First-principles data

We ran r2SCAN on r2SCAN+rVV10 geometries on a surface O atom (bonded to Hf, and to Ge of the adsorbate; 0.6 Å above the adsorbate-free surface's top heavy atom) beside reacted GeH4 (split into GeH3 (on O) and H (on Hf)) on clean m-HfO2(001) (adsorption density 0.95 nm⁻²) (remark: the surface is metastable, as it has a lower form; other products may be lower) and found that its ground-state QTAIM charge of O is -1.28 e and its net Bader charge of the core-ionized oxygen atom, core-hole charge included is -0.75 e.
We ran r2SCAN ΔSCF on r2SCAN+rVV10 geometries on a Si atom (in Cl2Si; bonded to 2 Cl, and to 2 O of the surface) of the adsorbed product of the step O-H* + O-SiCl3* → (O)2SiCl2* + HCl (earlier: SiCl4 binds at O-H and loses Cl as HCl) on SiO2(101) (α-cristobalite, single SiOH: 4.9 nm⁻²) (adsorption density 0.61 nm⁻²) (remark: not checked against measurements; the product may have lower forms) and found that its ΔBE(Si 2p3/2) vs. gas-phase SiCl4 (reference Si bonded to 4 Cl) is -0.55 eV, its initial-state Si 2p3/2 chemical shift referenced to Si bonded to 4 Cl atoms in the free SiCl4 molecule is -0.18 eV and its final-state term of ΔBE(Si 2p3/2) vs. gas-phase SiCl4 (reference Si bonded to 4 Cl) is -0.37 eV.